crystal & symmetry & case & functional & remark & result \\
\hline
YPt5As & P4/mmm & - & r²SCAN & - & K$_{0}$ 192 GPa \\
MgZn$_{4}$Se$_{5}$ & I$\bar{4}$, #82 & - & r²SCAN & - & formation energy from the elements -0.97 eV/atom \\
Ba$_{2}$Bi$_{2}$O$_{5}$ & P2$_{1}$/c, #14 & - & r2SCAN+rVV10 & - & formation energy from the elements -2.16 eV/atom \\
Hf$_{3}$TaN$_{2}$ & P6$_{3}$/mmc, #194 & neutral Va$_\text{N}$ defect, N-rich & r²SCAN & - & defect formation enthalpy ΔH$_{f}$ 3.90 eV \\
Hf$_{2}$BeB$_{3}$ & Pmm2, #25 & - & r²SCAN & - & calculated bandgap energy 0.00 eV \\
MnFeB$_{3}$ & Cmcm, #63 & (131) face & RPBE & on (131), next to B, Fe and Mn, at a higher saddle than the lowest, with the bond at 1.32 Å & transition-state energy E$_{TS}$ for dissociative adsorption of N$_{2}$ with the RPBE functional 2.61 eV \\
DyHf$_{4}$Ru$_{5}$ & P4/mmm, #123 & - & r²SCAN & - & V/N 17.3 Å³ per atom \\
FeAl$_{3}$ & P4$_{2}$/mnm, #136 & - & r²SCAN & - & V/N 15.2 Å³ per atom \\
Bi$_{2}$Ge$_{2}$O$_{7}$ & C2/m, #12 & - & an optimally tuned hybrid (PBE-based) & - & optimally tuned short-range exact-exchange fraction 23.8 %; spread of the WF selected for tuning 1.01 Å² \\
LaCuSe$_{2}$ & P2$_{1}$/c, #14 & (001) face & r²SCAN & - & γ$_{surf}$ 0.52 J m-2 \\
MgScAlO$_{4}$ & R3m, #160 & - & HSE06 & - & calculated bandgap energy 6.11 eV \\
Zr3GeN2 & P63/mmc & - & r²SCAN & - & V/N 14.5 Å³ per atom \\
SrAl5 & P6/mmm & - & r²SCAN & - & magnetic moment 0.00 Bohr magnetons per atom \\
LaSiBO$_{5}$ & P3$_{1}$, #144 & - & HSE06 & - & calculated minimum vertical gap between the valence and conduction bands 7.18 eV \\
CoPd$_{2}$Pt$_{2}$ & I4/mmm, #139 & - & r²SCAN & - & calculated bandgap energy 0.00 eV \\
TbBi$_{3}$Se$_{6}$ & P2$_{1}$/m, #11 & - & r2SCAN+rVV10 & - & formation energy from the elements -0.86 eV/atom \\